Simulation summary

C-type Y2O3, complex of a H interstitial and a missing Y atom (H_{i}–v_{Y}), charge -1, spin 1/2, on the Y site with 6 O at a mean 2.28 Å, about C1 symmetry, nucleus: Y with 6 O at 2.21 to 2.35 Å, 2.34 Å from the atom with the most spin
functional: PBEsol on HSE06 geometries
remark: this charge is never the stable one; the isotropic part lacks core polarization
isotropic hyperfine constant a of yttrium-89: 5.47 MHz
A_dip(⁸⁹Y) (A∥ = A_iso + 2A_dip): 0.09 MHz

β-Ga2O3 [C2/m, No. 12], complex of In substituting for Ga and Fe substituting for Ga (InGa–FeGa), charge 0, spin 5/2, on the Ga site with 6 O at a mean 2.00 Å and the Ga site with 6 O at a mean 2.00 Å, about C1 symmetry, nucleus: Ga with 4 O at 1.82 to 1.85 Å, 3.35 Å from the atom with the most spin
functional: r2SCAN on HSE06 geometries
nuclear quadrupole coupling constant (NQCC) of gallium-69: 12.6 MHz
Voronoi spin population of the atom: 0.009 electrons

cubic AlSb [F-43m, No. 216], primary knock-on antimony atom, single 17.2 eV recoil along [-0.2 -1 -0.57] in a 144-atom cell at 0 K, 4-fold Al coordination, launched 29° from the vector to a bonded neighbour, initial line of flight passing 1.3 Å from the Al atom 2.3 Å ahead
functional: HSE06 on r2SCAN geometries
remark: not checked against measurements
stored energy E_stored of the displacement damage after structural relaxation: 4.93 eV

polar orthorhombic (Pca21) HfO2 with Sr on 3.12% of the cation sites and Mo on 3.12% of the cation sites, stress-free, one quasi-random Hf30SrMoO64 cell, uniform polarization reversal with the polar and spacer layers swapping roles
functional: DFT (PBEsol)
remark: not checked against measurements; another path to the same state is lower
ΔEsw (switching barrier): 67.8 meV per formula unit

a free-standing (101) film of 8 cation layers cut from non-polar orthorhombic (Pbcn) Hf0.5Zr0.5O2, indexed on a 4.9 × 5.7 × 5.2 Å cell, Hf and Zr in alternate planes, with 2 H2O taken up on each face per 41 Å² cell
functional: LDA on r2SCAN+rVV10 geometries
remark: the same calculation in r2SCAN+rVV10 missed its lab check; it may have no barrier to the lower form; only metastable
specific surface energy (mean of both faces, relative to the crystal and free H2O at 0 K): 0.17 J m-2

exchange reaction InF3(g) + SiCl(CH3)3(g) → InClF2(g) + SiF(CH3)3(g)
functional: PW6B95-D3(BJ)//ωB97X-D3(BJ)
remark: not checked against measurements
enthalpy of reaction at 298 K: -102.2 kJ/mol

bare AlN(10-10) surface, Cl atom (bonded to N of the surface) of reacted Cl2 (split into Cl (on Al) and Cl (on N)), adsorbate coverage of 1.08 per nm²
functional: r2SCAN on r2SCAN+rVV10 geometries
remark: other products may be lower
ground-state partial charge on Cl from Bader analysis: -0.15 e

Si(111), with one H on each top Si atom, etch step (*Si)3Si(OCH3) + HCl(g) → (*Si)2SiCl(OCH3) + *SiH (HCl breaking the Si-Si back bond), 1.15 nm² cell
functional: r2SCAN+rVV10
ZPE correction to Ea (adsorbed state → TS): -0.08 eV
transition-state ZPVE relative to that of the separated reactants: -0.03 eV
zero-point energy correction to the adsorption energy prior to reaction: 0.05 eV
ΔZPE of reaction, from isolated reactants to product: 0.06 eV

bare Mo(110) surface, one impact of a neutral 25 eV Ne atom, normal incidence, aimed 0.1 Å from the topmost Mo atom, impact parameters 0.10 Å to top-layer Mo and 1.47 Å to Mo lying 2.1 Å below the top, slab temperature 0 K, depth measured from the topmost host atom (negative above it)
functional: r2SCAN molecular dynamics
remark: one trajectory, not a mean
distance from the impinging particle to its closest neighbor after 0.8 fs of simulation time: 3.72 angstrom
distance from the impinging particle to its closest neighbor after 5 fs of simulation time: 3.07 angstrom
distance from the impinging particle to its closest neighbor after 9.3 fs of simulation time: 2.42 angstrom
distance from the impinging particle to its closest neighbor after 13.5 fs of simulation time: 1.78 angstrom
distance from the impinging particle to its closest neighbor after 18.4 fs of simulation time: 1.30 angstrom
distance from the impinging particle to its closest neighbor after 22.1 fs of simulation time: 1.57 angstrom

zinc diffusing through bulk rhodium
functional: DFT (PBEsol)
remark: the same calculation in r2SCAN missed its lab check
E(substitutional Zn) − E(most stable Zn state there): 0.00 eV
substitutional zinc–rhodium vacancy pair energy relative to the most stable zinc state there: 2.00 eV

cyclo[CCHCH2CHCHCHCHCH] adsorbed on Al/Cu-terminated θ-CuAl2(101)
functional: rev-vdW-DF2
net atoms-in-molecules (AIM) charge of the adsorbate: -1.52 e
ΔWF on adsorption, 1.41 nm² per adsorbate: -0.36 eV
highest-frequency harmonic mode of the adsorbate: 3043 cm^-1

gaseous AsH(CF3), name: hydrido(trifluoromethyl)arsenic
functional: G0W0@ωB97X-D3(BJ)//ωB97X-D3(BJ)
remark: not checked against measurements
EB of occupied level 13 (numbered from the HOMO, degenerate levels grouped): 23.6 eV
EB of occupied level 14 (numbered from the HOMO, degenerate levels grouped): 38.2 eV
EB of occupied level 15 (numbered from the HOMO, degenerate levels grouped): 40.8 eV

bare Pnma-NiSi(010) (shortest cell edge along b), C atom (bonded to 3 F and C; one of 2 alike) of intact adsorbed hexafluoroacetylacetone (enol), adsorbate coverage of 0.89 per nm²
functional: PBEsol ΔSCF on r2SCAN+rVV10 geometries
remark: not checked against measurements; the thin slab distorts; the surface is metastable, as it has a lower form
core-level C 1s binding-energy shift (relative to C bonded to 3 F and C in gaseous Hhfac, a mean over 2 such atoms, after adding the adsorbate-free surface's work function): -2.35 eV

bare Pt(111), surface Pt atom (bonded to 2 H and 9 Pt; 0.1 Å above the adsorbate-free surface's top heavy atom) beside reacted SiH4 (split into SiH (on Pt) and 3 × H (on Pt)), coverage 0.94 per nm²
functional: PBEsol ΔSCF on r2SCAN+rVV10 geometries
remark: its lab check passed, but had no case like this; other products may be lower
Pt 4f7/2 binding energy (referenced to the Fermi level, calibrated to one measured line): 70.98 eV
Pt 4f7/2 binding energy shift relative to the substrate peak: -0.09 eV

WSe2, primary knock-on selenium atom, 2H polytype (3 W neighbours), 150-atom box at 0 K on the r2SCAN+rVV10 lattice, knock-on aimed ~3° off one bond and away from its partner, 98° from head-on at a bonded neighbour, 133° from the c axis, clearing the Se atom 3.0 Å ahead by 2.3 Å, single 10.9 eV knock-on run
functional: r2SCAN molecular dynamics
E_kin of the PKA at 7.4 fs: 10.22 eV
E_kin of the PKA at 9.65 fs: 9.84 eV
E_kin of the PKA at 14.29 fs: 8.96 eV
E_kin of the PKA at 19.17 fs: 7.98 eV
E_kin of the PKA at 27.08 fs: 6.45 eV
E_kin of the PKA at 42.52 fs: 4.22 eV

MgO [Fm-3m], Zn migration by the interstitial mechanism, path: the lowest for long-range travel, charge 0
functional: r2SCAN meta-GGA
remark: not checked against measurements
ΔP_min, lowest principal value of the transition-state elastic dipole tensor less the orientational average of the ground-state one (P > 0 for expansion): -5.1 eV
intermediate principal component of the activation elastic dipole, saddle point minus orientation-averaged ground state (positive if it expands the crystal): 0.2 eV
highest principal value of the activation elastic dipole tensor (saddle point minus orientation-averaged ground state, positive for expansion): 15.9 eV

4H-SiC [P63mc, No. 186], Nb substituting for Si (NbSi), 4H polytype, charge 0, spin 1/2, on the quasi-cubic site of Si, about C1 symmetry, nucleus: Si with 4 C at 1.85 to 1.89 Å, 3.16 Å from the atom with the most spin
functional: DD-PBE0 on HSE06 geometries
remark: not fully relaxed
Voronoi spin population of the atom: 0.015 electrons

cubic TiRu [Pm-3m, No. 221], Y substituting for Ti (YTi), element-rich limits at μi = μi(pure element) or where a vacancy formation energy reaches zero, other compounds neglected
functional: RPBE on r2SCAN geometries
remark: not checked against measurements
Y impurity formation energy in the Ru-rich limit, referenced to bulk Y: 0.26 eV
Y impurity formation energy in the Ti-rich limit, referenced to bulk Y: 1.74 eV

a C dangling bond (backed by three Si) near the interface of SiO2 on the polar faces of 4H-SiC, 0.8 Å into the 4H-SiC from interface 2, the C face, (000-1), of 4H-SiC against SiO2, total charge 0, reaction: C• + NH3 → C-NH2 + H
functional: LC-ωPBE
remark: one path at one site in one model; not checked against measurements
IS energy referenced to the separated reactants, neutral dangling bond and gas-phase NH3: 1.11 eV
transition-state energy relative to the isolated neutral dangling bond and gas-phase NH3: 3.13 eV
final-state energy relative to the isolated neutral dangling bond and gas-phase NH3: 2.05 eV

gaseous WCl5(PMe3), name: pentachloro(trimethylphosphine)tungsten
functional: binary-encounter-Bethe (BEB) theory on G0W0 levels//ωB97X-D3(BJ)
remark: not checked against measurements
⟨σ_ion v⟩ for Maxwellian electrons at kT_e = 2 eV: 9.7e-16 m³/s
⟨σ_ion v⟩ for Maxwellian electrons at kT_e = 3 eV: 8e-15 m³/s
⟨σ_ion v⟩ for Maxwellian electrons at kT_e = 5 eV: 5.2e-14 m³/s
⟨σ_ion v⟩ for Maxwellian electrons at kT_e = 10 eV: 2.7e-13 m³/s

amorphous In-Zn-O with In:Zn = 1:2, Zn atom (bonded to 4 O; 2.45 Å from the defect) at interstitial H (charge -1; as a hydroxyl; nearest metals Zn at 2.5 Å, Zn at 2.6 Å, Zn at 2.6 Å, In at 2.7 Å and In at 2.7 Å)
functional: r2SCAN meta-GGA
remark: not checked against measurements; a learned potential made the glass; it may ionize in a larger cell; metals trap two of the electrons, and in HSE06 such forms are almost never as stable as charge +1; includes a lasting rearrangement of the glass; without the cell's charged background, about 0.2 eV higher per unit of positive charge; with the core hole its sign may differ
initial-state Zn 1s core-level shift (CLS) from the mean Zn binding energy in the defect-free film: -0.10 eV
ΔEB(Zn 1s, initial state) with respect to the same site in the defect-free cell: -0.27 eV

ZrSiO4 [I41/amd], Y on Zr's site next to interstitial H, charge -1, spin 1/2, about C1 symmetry, nucleus: Y with 8 O at 2.22 to 2.50 Å, part of the defect, 3.74 Å from the atom with the most spin
functional: DD-PBE0 on HSE06 geometries
remark: hardly checked against measurements for such a metal; this charge is never the stable one; the isotropic part lacks core polarization
isotropic hyperfine constant a of yttrium-89: 0.11 MHz
A_dip(⁸⁹Y) (A∥ = A_iso + 2A_dip): -0.07 MHz

aqueous cleavage of the Si-Si bond of SiF-Si across the dimer of a nine-atom cage cut from Si(100) and capped with H (a cluster model of silicon) by water, extra explicit H2O: 3, medium: pure water, mechanism: associative
functional: LC-ωPBE-D3(BJ)/SMD//B3LYP-D4
remark: this method missed its lab check
Gibbs free energy of the reactant complex relative to the separated reactants at 25 °C: 21.6 kJ/mol
ΔG_TS1 referenced to the separate reactants (Si–O bond making and H transfer, T = 25 °C): 80.9 kJ/mol
Gibbs energy change from the separated reactants to the first intermediate (adduct) at 25 °C: 64.5 kJ/mol
G_rel of the second TS (Si–Si bond rupture, 25 °C, zero at the isolated reactants): 82.4 kJ/mol
Gibbs free energy change at 25 °C from the separated reactants to the second intermediate, with the bond broken and a new group bonded to the central atom: 73.1 kJ/mol
G(TS3, 2 H transfers) − ΣG(isolated reactants) at 25 °C: 72.0 kJ/mol

N-terminated rock-salt TaN(111) / hcp Ru(0001) junction, layers listed bottom to top, 3:4 commensurate supercell, up to 0.2% strain, close-packed directions misaligned by 30° between successive crystals
functional: r2SCAN meta-GGA
remark: this method missed its lab check; an idealized interface; a layer is distorted or partly rebuilt; counted to the lower form of the bare face
W_adh for TaN (bottom)/Ru (top): 2.52 J m-2

trigonal Al3Ni2 [P-3m1, No. 164], suspended 0.59 nm diameter [0001]-oriented nanowire, 10-atom Al6Ni4 repeat unit, axial transport at 300 K
functional: RPBE on rescaled r2SCAN geometries
remark: not checked against measurements
ballistic conductance Gb with EF shifted by -0.2 eV: 3.50 G₀
ballistic conductance Gb with EF shifted by -0.1 eV: 2.91 G₀
ballistic conductance Gb with EF shifted by +0.1 eV: 0.846 G₀
ballistic conductance Gb with EF shifted by +0.2 eV: 1.51 G₀

Be on Ru's site in amorphous Ru80P20, mean over sites
functional: r2SCAN meta-GGA
remark: not checked against measurements; a learned potential made the glass
formation energy of the substitutional atom, bulk Be and Ru references: -0.37 eV

cubic BN [F-43m, No. 216], Co substituting for B (CoB), charge +1, spin 1/2, about Cs symmetry, nucleus: Co with 4 N at 1.74 to 1.75 Å, part of the defect and with the most spin
functional: PBEsol on HSE06 geometries
Voronoi spin population of the atom: 0.641 electrons

C [Fd-3m], cleavage on the (311) plane, cut between atomic planes 0.80 Å apart
functional: r2SCAN meta-GGA
traction at a rigid opening displacement of 1.05 Å: 83.7 GPa
traction at a rigid opening displacement of 1.4 Å: 20.9 GPa
traction at a rigid opening displacement of 1.9 Å: 0.11 GPa
traction at a rigid opening displacement of 2.6 Å: 0.32 GPa
traction at a rigid opening displacement of 3.6 Å: 0.37 GPa

bixbyite In2O3, Se substituting for O (SeO), total spin moment of 1 μB in the +1 charge state and 0 μB in the 0 charge state
functional: r2SCAN meta-GGA
remark: one charge is never the lowest (negative U); the host also self-traps holes; such barriers missed their lab check, and real ones can be far lower
ΔEb for h⁺ capture (Marcus), initial charge state 0: 0.00 eV

hexagonal Ti3SiC2 [P63/mmc, No. 194], Zn diffusion via vacancies, substituting for Si, as a complex with a vacant Si site
functional: PBEsol on r2SCAN geometries
remark: the same calculation in r2SCAN missed its lab check
Q at fixed vacancy concentration: 0.86 eV

CO adsorbed on bare tetragonal SrTiO3(001), TiO2-ended, coverage 0.83 per nm², intact
functional: r2SCAN+rVV10
remark: the gap nearly closes, so it's sensitive to the cell and method; the real surface's reconstruction is left out; a bond of the surface opens
adsorption energy (negative if bound): -0.99 eV

α-cristobalite SiO2(101) with 4.9 single silanols per nm², Cl atom (in Cl2HOV; bonded to V; one of 2 alike) of the adsorbed product of the step O-VCl3* + H2O + H2O → O-VCl2(OH)* + HCl + H2O (earlier: VCl4 binds at O-H and loses Cl as HCl), coverage 0.61 per nm²
functional: r2SCAN on r2SCAN+rVV10 geometries
remark: the product may have lower forms
ground-state partial charge on Cl from Bader analysis: -0.51 e
atoms-in-molecules (AIM) charge on Cl with the core vacancy present and its charge counted: 0.11 e
ΔN_Bader of the adsorbate (core-hole state minus ground state, overestimates charge transfer): 0.23
spread of initial-state Cl 2p3/2 binding-energy shifts over like sites (maximum minus minimum): 0.16 eV